DFT-LDA gives ZnWN2 in P6_3mc, #186 (remark: doubtful: it includes the strain energy of another functional's geometry) a formation energy of -0.87 eV/atom. PET-OMat-S (machine-learned potential) gives RuFe3Cd4 in P4/mmm, #123 a lowest zone-center optical phonon frequency (negative if imaginary) of 64.68 cm-1. Stillinger-Weber (force field) gives HgZnSTe in R3m a lowest zone-center optical phonon frequency (negative if imaginary) of 60.01 cm-1. r2SCAN+D3(BJ)+SOC gives Ta5Ti3 in Im-3m a V/N of 17.3 Å3/atom. DFT (PBEsol) gives Co4AlB in I422 (spins parallel) a V/N of 9.9 Å3/atom. MACE-MPA-0 (machine-learned potential) gives Ti5WIr4 in P4/mmm, #123 a lowest zone-center optical phonon frequency (negative if imaginary) of 48.73 cm-1. HSE06 hybrid DFT gives ordered Mg0.4Cd0.6S in I-4m2, #119 a computed direct band gap of 2.904 eV. DFT (PBEsol) gives PtSn2V2S10 in P-3m1 a spin polarization around the Fermi energy of 73.50 % and a maximum local spin moment of 1.126 μB.